Relaxed structures from a DFT study of an O vacancy holding one H in amorphous In-Zn oxide (In:Zn = 1:1)

They can include metastable forms and reference structures, such as a clean host or a free molecule. Learned potentials proposed many of the starting structures, and made any amorphous part.

A periodic cell (HIn36O89Zn36, net moment 1 μB), relaxed in r2SCAN:
162
Lattice="12.7836 0 0 0 12.7836 0 0 0 12.7836" pbc="T T T"
O 8.158 5.282 0.218
O 5.322 7.02 0.246
O 2.184 3.794 0.282
In 10.322 5.593 0.342
Zn 8.601 0.771 0.455
Zn 1.017 2.288 0.503
In 4.497 12.206 0.47
O 10.7 1.018 0.58
Zn 5.954 2.458 0.571
In 7.548 7.259 0.553
O 9.669 7.702 0.551
Zn 5.375 9.166 0.662
Zn 1.518 10.266 0.75
O 12.152 6.429 0.762
O 7.908 2.623 1.03
O 2.442 6.694 0.983
In 11.589 8.419 1.233
O 10.701 10.43 1.156
Zn 10.635 2.85 1.265
In 0.99 5.211 1.33
O 12.495 3.477 1.525
In 8.544 10.472 1.488
O 5.4 4.087 1.62
In 11.853 12.359 1.573
O 7.095 9.005 1.673
O 2.919 11.282 1.664
O 3.959 1.223 1.998
O 8.503 12.499 2.003
O 0.75 0.954 2.058
O 4.182 8.642 2.076
In 7.715 4.417 2.176
O 9.969 4.438 2.239
O 0.611 9.251 2.182
O 5.692 11.524 2.152
Zn 4.924 6.716 2.287
O 6.909 6.464 2.633
In 2.254 7.904 2.758
In 2.456 0.084 2.943
In 3.956 3.2 2.854
O 2.005 3.639 3.219
O 0.794 6.348 3.212
In 5.798 0.457 3.333
In 4.329 10.351 3.271
In 0.157 2.602 3.357
O 11.083 8.35 3.538
O 11.484 11.745 3.52
Zn 6.986 8.224 3.622
O 3.594 6.411 3.722
Zn 12.236 9.968 3.704
O 8.643 10.197 3.746
In 9.402 12.257 3.805
O 11.019 1.86 3.874
O 5.452 2.363 4.04
O 8.156 4.002 4.183
H 1.282 12.119 4.172
In 10.228 3.824 4.35
O 4.079 12.294 4.34
In 11.908 6.666 4.442
O 2.771 9.338 4.423
O 7.341 12.634 4.608
O 5.619 9.346 4.656
O 12.496 4.175 4.822
In 1.698 5.205 4.76
Zn 9.662 8.873 4.79
Zn 7.035 10.674 4.895
Zn 8.06 5.844 5.126
Zn 6.649 3.274 5.198
O 10.172 5.845 5.197
Zn 1.687 10.779 5.152
Zn 4.431 5.835 5.344
O 8.029 7.834 5.34
O 6.194 5.189 5.471
Zn 11.017 1.172 5.742
O 3.27 4.285 5.653
O 12.765 9.974 5.655
Zn 4.063 8.623 5.811
O 9.822 12.415 5.813
O 0.544 6.712 5.972
Zn 4.134 12.704 6.231
Zn 11.238 11.08 6.344
O 10.432 2.931 6.397
O 2.35 11.821 6.635
In 7.88 0.101 6.703
O 7.282 2.233 6.716
O 10.166 9.455 6.713
Zn 12.168 3.795 6.802
Zn 0.677 8.475 6.778
O 7.431 10.757 6.798
O 12.118 0.086 7.028
O 4.766 7.11 6.959
O 8.315 4.993 7.139
In 1.323 0.773 7.21
Zn 10.018 6 7.173
O 5.778 12.776 7.199
O 2.601 8.877 7.328
In 8.085 8.861 7.304
O 3.451 1.476 7.38
O 0.904 2.822 7.467
In 6.292 5.558 7.524
In 2.927 3.615 7.603
Zn 5.607 1.902 7.714
In 8.873 3.034 7.833
O 5.077 3.889 8.012
O 11.5 5.128 8.123
O 2.332 5.592 8.053
Zn 2.49 10.647 8.161
O 9.19 0.914 8.254
O 9.212 7.36 8.322
Zn 6.037 11.134 8.345
Zn 10.689 8.719 8.543
Zn 11.164 0.67 8.626
In 3.35 7.317 8.578
O 12.551 8.156 8.616
In 0.483 6.067 8.845
O 6.736 9.248 8.931
O 4.147 11.382 9.033
O 1.46 0.604 9.279
O 6.559 5.939 9.534
In 3.578 0.746 9.59
O 11.483 2.291 9.625
O 5.447 1.675 9.704
O 8.894 3.979 9.72
Zn 8.529 6.019 9.695
Zn 0.73 2.498 9.757
O 2.924 2.97 9.809
O 7.266 11.927 9.792
O 1.477 10.611 9.851
Zn 9.008 0.059 10.021
In 4.956 3.803 10.086
Zn 6.147 7.732 10.112
O 9.824 9.604 10.107
In 11.041 4.299 10.164
O 1.779 7.143 10.241
O 4.275 8.248 10.246
O 0.41 4.486 10.307
O 10.951 12.464 10.456
In 0.655 8.844 10.572
In 7.706 10.088 10.711
In 3.678 10.325 10.804
Zn 6.572 0.624 10.885
O 10.164 6.137 10.885
In 1.044 12.383 11.08
Zn 2.171 4.27 11.215
O 3.869 5.315 11.194
Zn 9.943 8.005 11.306
O 8.427 1.347 11.369
O 7.633 8.081 11.378
Zn 11.241 1.483 11.498
O 3.17 12.424 11.493
O 0.457 1.541 11.637
In 8.284 3.447 11.738
O 6.165 3.684 11.73
O 11.825 8.887 11.835
In 10.783 10.78 11.751
In 3.236 7.249 11.94
O 10.43 3.608 12.142
O 2.325 9.237 12.088
O 5.325 10.473 12.091
O 8.692 11.106 12.241
O 5.918 0.733 12.658
Zn 5.146 5.09 12.709
O 0.111 11.457 12.694

A periodic cell (HIn36O89Zn36, net moment 1 μB), relaxed in HSE06:
162
Lattice="12.7836 0 0 0 12.7836 0 0 0 12.7836" pbc="T T T"
O 8.145 5.298 0.21
O 5.322 7.035 0.24
O 2.18 3.806 0.319
In 10.297 5.605 0.327
Zn 8.626 0.813 0.49
Zn 1.022 2.286 0.526
In 7.548 7.277 0.526
O 9.67 7.707 0.534
In 4.463 12.217 0.5
O 10.714 1.038 0.589
Zn 5.986 2.478 0.55
O 12.121 6.436 0.737
Zn 5.376 9.177 0.682
Zn 1.512 10.253 0.75
O 2.417 6.718 0.95
O 7.92 2.653 1.027
O 10.721 10.412 1.147
In 11.592 8.415 1.226
Zn 10.661 2.882 1.255
In 0.96 5.248 1.273
In 8.581 10.447 1.447
O 12.515 3.501 1.538
O 5.39 4.091 1.597
O 7.114 9.015 1.647
In 11.837 12.364 1.578
O 2.889 11.281 1.686
O 3.904 1.191 2.01
O 8.561 12.453 1.979
O 0.722 0.948 2.073
O 4.177 8.637 2.092
In 7.733 4.442 2.167
O 9.97 4.461 2.233
O 0.617 9.218 2.176
O 5.649 11.54 2.185
Zn 4.94 6.72 2.288
O 6.919 6.478 2.615
In 3.95 3.169 2.781
In 2.262 7.878 2.753
In 2.417 0.07 2.959
O 0.811 6.299 3.175
O 2.041 3.515 3.33
In 4.307 10.345 3.278
In 5.741 0.441 3.379
In 0.156 2.613 3.358
O 11.101 8.32 3.532
O 11.461 11.722 3.504
Zn 7.015 8.248 3.604
O 3.595 6.388 3.708
Zn 12.245 9.949 3.697
O 8.629 10.16 3.736
In 9.377 12.196 3.804
O 11.033 1.9 3.873
O 5.449 2.369 3.992
O 8.159 4.016 4.168
H 1.255 12.159 4.206
In 10.224 3.836 4.344
In 11.928 6.63 4.409
O 2.768 9.333 4.424
O 4.041 12.285 4.369
O 5.615 9.348 4.645
O 7.328 12.625 4.594
In 1.708 5.176 4.734
O 12.494 4.192 4.813
Zn 9.678 8.848 4.779
Zn 7.026 10.668 4.904
Zn 8.057 5.84 5.148
Zn 6.646 3.268 5.168
O 10.189 5.844 5.187
Zn 1.7 10.778 5.178
Zn 4.431 5.828 5.345
O 8.034 7.832 5.34
O 6.193 5.178 5.491
O 12.772 9.978 5.645
Zn 10.999 1.186 5.724
O 3.248 4.333 5.719
Zn 4.067 8.621 5.813
O 9.809 12.434 5.788
O 0.576 6.723 5.9
Zn 11.248 11.099 6.326
Zn 4.109 12.709 6.261
O 10.426 2.947 6.395
In 7.871 0.108 6.683
O 7.264 2.235 6.71
O 10.176 9.471 6.695
O 2.324 11.837 6.665
Zn 12.174 3.804 6.795
Zn 0.69 8.453 6.756
O 7.453 10.767 6.795
O 12.105 0.109 7.024
O 4.751 7.102 6.963
In 1.306 0.779 7.241
O 8.312 4.998 7.151
Zn 10.037 5.984 7.164
O 5.779 12.77 7.196
O 2.603 8.882 7.336
In 8.111 8.869 7.28
O 3.44 1.481 7.41
O 0.906 2.819 7.464
In 6.273 5.537 7.532
In 2.912 3.622 7.629
Zn 5.601 1.892 7.737
In 8.859 3.037 7.812
O 5.064 3.884 8.053
O 11.524 5.13 8.135
O 2.32 5.59 8.113
O 9.171 0.923 8.243
Zn 2.486 10.645 8.179
O 9.239 7.372 8.285
Zn 6.053 11.145 8.361
Zn 10.722 8.709 8.503
Zn 11.146 0.681 8.628
In 3.34 7.32 8.573
O 12.579 8.135 8.614
In 0.484 6.06 8.904
O 6.78 9.257 8.906
O 4.144 11.376 9.051
O 1.452 0.6 9.296
O 6.585 5.984 9.499
In 3.563 0.73 9.597
O 11.491 2.289 9.645
O 5.421 1.647 9.725
O 8.907 3.962 9.704
Zn 8.543 6.02 9.65
Zn 0.73 2.497 9.788
O 2.904 2.962 9.833
O 7.271 11.915 9.819
O 1.46 10.62 9.863
Zn 8.991 0.096 10.027
In 4.92 3.759 10.109
Zn 6.15 7.761 10.091
O 9.884 9.585 10.088
In 11.036 4.289 10.163
O 4.268 8.255 10.23
O 1.78 7.15 10.264
O 0.397 4.489 10.352
O 10.93 12.463 10.456
In 0.671 8.849 10.569
In 7.81 10.066 10.642
In 3.673 10.334 10.82
Zn 6.552 0.596 10.922
O 10.161 6.128 10.867
In 1.058 12.384 11.101
Zn 2.177 4.273 11.242
O 3.876 5.309 11.198
Zn 9.991 7.995 11.299
O 8.399 1.353 11.392
O 7.623 8.108 11.37
Zn 11.261 1.456 11.501
O 3.158 12.434 11.497
O 0.469 1.533 11.659
In 8.291 3.453 11.722
O 6.185 3.696 11.701
In 10.815 10.777 11.743
O 11.851 8.895 11.832
In 3.246 7.258 11.929
O 10.416 3.633 12.142
O 2.324 9.241 12.077
O 5.242 10.505 12.151
O 8.736 11.056 12.211
O 5.866 0.747 12.677
Zn 5.183 5.11 12.686
O 0.101 11.469 12.699

A periodic cell (HIn36O89Zn36, net moment 1 μB), relaxed in r2SCAN:
162
Lattice="12.7836 0 0 0 12.7836 0 0 0 12.7836" pbc="T T T"
Zn 4.896 4.996 0.108
O 2.185 3.886 0.206
O 5.446 6.951 0.216
In 4.714 11.96 0.246
O 8.179 5.172 0.296
Zn 1.126 2.329 0.441
In 10.373 5.437 0.396
Zn 8.159 0.626 0.454
In 7.638 7.196 0.507
O 9.748 7.561 0.533
Zn 5.646 2.27 0.587
Zn 5.359 8.967 0.565
O 11.018 0.885 0.738
Zn 1.54 10.284 0.704
O 12.211 6.237 0.879
O 2.527 6.69 1.047
O 10.751 10.304 1.137
O 7.562 2.523 1.158
In 11.652 8.274 1.192
In 8.617 10.404 1.433
O 3.055 11.341 1.419
Zn 10.857 2.647 1.482
In 1.125 5.142 1.543
O 7.118 8.987 1.527
O 12.757 3.159 1.784
In 11.907 12.13 1.802
O 4.345 1.685 1.947
O 8.6 12.422 1.953
O 5.216 4.677 2.066
O 0.583 9.225 2.084
O 5.727 11.62 2.123
In 7.683 4.345 2.207
O 4.312 8.535 2.155
O 10.019 4.256 2.251
Zn 5.143 6.686 2.281
In 2.59 0.405 2.413
O 7.164 6.547 2.806
In 2.268 7.981 2.754
In 4.278 10.474 3.14
O 0.858 12.307 3.135
O 2.078 4.016 3.241
In 5.768 0.579 3.318
O 0.823 6.476 3.317
In 4.044 3.459 3.372
O 11.022 8.252 3.531
Zn 7.012 8.481 3.56
Zn 12.227 9.805 3.699
O 8.428 10.095 3.726
O 11.162 11.451 3.662
In 0.429 2.656 3.767
O 11.171 1.925 3.923
In 9.198 12.148 3.859
O 3.892 12.51 4.093
O 8.158 3.937 4.176
O 2.595 9.671 4.15
O 5.434 2.339 4.386
In 10.225 3.787 4.39
In 11.84 6.577 4.461
O 3.36 6.978 4.459
O 5.465 9.448 4.617
O 7.232 12.632 4.624
Zn 7.955 6.015 4.746
Zn 1.482 11.203 4.732
Zn 9.623 8.878 4.774
O 12.501 4.358 4.934
In 1.753 5.523 5.024
Zn 6.828 10.729 5.002
H 1.216 1.615 5.054
O 10.022 5.826 5.158
Zn 6.775 3.294 5.349
O 7.963 7.905 5.366
O 3.38 4.301 5.548
O 6.309 5.217 5.52
Zn 4.567 5.928 5.508
Zn 3.747 8.675 5.518
O 0.017 10.102 5.58
Zn 10.994 1.163 5.719
O 9.724 12.475 5.824
Zn 4.076 0.033 6.036
O 0.358 6.827 6.091
Zn 11.203 11.124 6.189
O 10.418 2.913 6.445
O 2.283 11.908 6.399
Zn 0.634 8.641 6.721
O 10.145 9.484 6.663
In 7.854 0.098 6.783
O 7.342 2.206 6.84
O 7.406 10.759 6.842
Zn 12.13 3.802 6.865
O 12.086 0.106 7.011
In 1.286 0.87 7.048
Zn 9.929 5.975 7.124
O 5.698 12.778 7.096
O 4.926 7.02 7.172
O 2.615 8.882 7.193
O 3.44 1.522 7.319
In 8.049 8.832 7.302
O 0.904 2.903 7.549
O 8.354 4.896 7.495
In 2.958 3.646 7.571
In 6.377 5.523 7.617
Zn 5.568 1.909 7.66
O 2.257 5.647 7.779
Zn 2.472 10.72 7.932
In 8.945 2.937 8
O 5.077 3.889 8.021
O 11.408 5.125 8.15
O 9.223 0.834 8.349
O 9.2 7.354 8.322
Zn 6.004 11.106 8.301
In 3.346 7.327 8.492
Zn 10.667 8.733 8.481
O 12.539 8.212 8.574
Zn 11.214 0.615 8.667
In 0.423 6.094 8.697
O 6.727 9.185 8.948
O 4.125 11.344 8.894
O 1.459 0.573 9.173
In 3.567 0.751 9.481
O 5.439 1.694 9.668
O 11.514 2.235 9.692
Zn 0.755 2.492 9.681
O 6.546 5.775 9.697
Zn 8.557 5.856 9.665
O 1.544 10.57 9.738
O 7.302 11.879 9.731
O 2.947 3.01 9.767
O 8.89 3.826 9.922
In 5.005 3.855 10.123
O 1.784 7.115 10.114
Zn 6.164 7.632 10.136
O 9.885 9.571 10.11
Zn 9.077 12.759 10.123
In 11.059 4.223 10.248
O 0.408 4.516 10.209
O 4.276 8.175 10.217
In 0.663 8.832 10.487
O 11.028 12.43 10.505
In 3.666 10.246 10.643
Zn 6.612 0.63 10.72
In 7.751 10.021 10.663
O 10.168 6.032 10.927
In 1.098 12.351 11.016
Zn 2.12 4.316 11.133
O 3.843 5.317 11.226
Zn 9.984 7.918 11.253
O 7.724 8.008 11.336
O 8.442 1.291 11.435
O 3.265 12.37 11.365
Zn 11.331 1.413 11.631
O 0.586 1.522 11.62
O 11.877 8.787 11.811
In 10.864 10.728 11.774
In 8.232 3.343 11.901
O 5.981 3.585 11.94
In 3.184 7.221 11.904
O 5.364 10.255 11.947
O 2.328 9.204 12.029
O 8.731 11.068 12.19
O 10.487 3.456 12.267
O 6.108 0.551 12.565
O 0.151 11.435 12.65

A periodic cell (HIn36O89Zn36, net moment 1 μB), relaxed in HSE06:
162
Lattice="12.7836 0 0 0 12.7836 0 0 0 12.7836" pbc="T T T"
Zn 4.98 5.039 0.059
O 2.16 3.898 0.208
O 5.481 6.969 0.217
O 8.173 5.18 0.293
In 4.683 11.973 0.27
Zn 1.103 2.347 0.447
In 10.371 5.433 0.394
Zn 8.104 0.647 0.488
In 7.66 7.209 0.48
O 9.765 7.549 0.522
Zn 5.646 2.279 0.582
Zn 5.384 8.977 0.576
Zn 1.534 10.284 0.707
O 11.073 0.894 0.766
O 12.204 6.231 0.866
O 2.529 6.703 1.032
O 10.778 10.288 1.137
O 7.558 2.545 1.153
In 11.669 8.259 1.179
In 8.655 10.387 1.409
O 3.04 11.353 1.435
Zn 10.873 2.657 1.502
In 1.125 5.16 1.527
O 7.157 8.986 1.512
O 12.764 3.193 1.801
In 11.888 12.114 1.819
O 4.32 1.663 1.927
O 8.652 12.394 1.923
O 5.237 4.667 2.024
O 0.592 9.198 2.075
O 5.692 11.637 2.145
O 10.008 4.271 2.249
In 7.697 4.359 2.199
O 4.315 8.539 2.153
Zn 5.159 6.685 2.274
In 2.55 0.376 2.462
In 2.281 7.971 2.746
O 7.154 6.551 2.817
In 4.271 10.463 3.142
O 0.836 12.22 3.128
O 2.102 4.037 3.232
In 5.71 0.574 3.345
In 4.039 3.437 3.257
O 0.825 6.475 3.289
O 11.032 8.239 3.53
Zn 7.022 8.492 3.55
Zn 12.229 9.8 3.685
O 8.42 10.094 3.719
O 11.126 11.434 3.671
In 0.431 2.692 3.77
In 9.164 12.131 3.848
O 11.171 1.977 3.92
O 2.608 9.647 4.149
O 3.864 12.502 4.118
O 8.152 3.958 4.165
O 5.411 2.373 4.333
In 10.213 3.81 4.388
O 3.389 6.951 4.43
In 11.855 6.579 4.455
O 5.467 9.454 4.607
O 7.208 12.638 4.605
Zn 7.931 6.024 4.751
Zn 9.629 8.879 4.759
Zn 1.494 11.169 4.759
O 12.513 4.372 4.928
H 1.212 1.608 5.005
In 1.759 5.522 4.975
Zn 6.825 10.73 5.012
O 10.041 5.829 5.154
Zn 6.756 3.298 5.323
O 7.972 7.914 5.367
Zn 3.76 8.64 5.506
O 3.319 4.308 5.604
O 6.304 5.213 5.555
Zn 4.535 5.88 5.555
O 0.017 10.086 5.572
Zn 10.976 1.192 5.705
O 9.7 12.516 5.789
O 0.397 6.828 6.04
Zn 4.05 0.034 6.068
Zn 11.201 11.147 6.142
O 10.409 2.94 6.444
O 2.262 11.913 6.426
O 10.149 9.512 6.646
Zn 0.653 8.621 6.712
In 7.844 0.116 6.759
O 7.323 2.218 6.83
O 7.421 10.777 6.84
Zn 12.136 3.819 6.86
O 12.069 0.128 7
In 1.268 0.862 7.078
Zn 9.94 5.967 7.122
O 5.7 12.78 7.095
O 4.904 6.995 7.194
O 2.629 8.873 7.198
O 3.424 1.52 7.343
In 8.078 8.85 7.283
O 0.894 2.884 7.549
O 8.352 4.912 7.536
In 2.93 3.648 7.592
In 6.361 5.509 7.638
Zn 5.561 1.906 7.681
O 2.245 5.64 7.88
Zn 2.489 10.705 7.946
In 8.928 2.944 7.983
O 5.06 3.884 8.052
O 11.429 5.132 8.159
O 9.202 0.85 8.337
O 9.224 7.375 8.29
Zn 6.024 11.117 8.318
Zn 10.697 8.733 8.445
In 3.336 7.323 8.507
O 12.566 8.194 8.579
Zn 11.193 0.622 8.666
In 0.42 6.085 8.766
O 6.769 9.193 8.93
O 4.132 11.337 8.912
O 1.456 0.559 9.188
In 3.553 0.734 9.48
Zn 8.566 5.842 9.634
O 5.41 1.668 9.684
O 11.517 2.226 9.711
Zn 0.749 2.485 9.7
O 6.564 5.806 9.688
O 2.929 3.005 9.779
O 1.549 10.57 9.751
O 7.311 11.87 9.758
O 8.9 3.796 9.918
Zn 9.065 0.013 10.129
In 4.964 3.821 10.133
Zn 6.173 7.657 10.123
O 9.937 9.556 10.094
O 0.387 4.509 10.244
O 1.775 7.122 10.159
O 4.27 8.181 10.214
In 11.048 4.202 10.256
In 0.673 8.842 10.491
O 11.002 12.426 10.508
In 7.842 10.007 10.609
Zn 6.592 0.612 10.742
In 3.665 10.248 10.66
O 10.165 6.014 10.912
In 1.121 12.349 11.034
Zn 2.122 4.329 11.141
O 3.853 5.326 11.222
Zn 10.018 7.901 11.243
O 7.734 8.031 11.328
O 3.261 12.378 11.366
O 8.409 1.292 11.457
Zn 11.352 1.379 11.644
O 0.598 1.507 11.632
O 11.894 8.789 11.809
In 10.888 10.722 11.768
In 8.239 3.345 11.896
O 5.991 3.578 11.911
In 3.172 7.227 11.897
O 2.329 9.208 12.028
O 5.304 10.278 11.987
O 8.775 11.012 12.175
O 10.471 3.465 12.276
O 6.083 0.546 12.587
O 0.146 11.43 12.632
